Simulation summary

r²SCAN+D3(BJ) gives Sr2TeBr2 (space group R-3m, #166) (+1.5% uniaxial strain along [0001]) a calculated band gap E_g of 3.24 eV.
r²SCAN0 predicts that Ga2CaAs2 (space group R-3m, #166) has a calculated band gap E_g of 1.15 eV.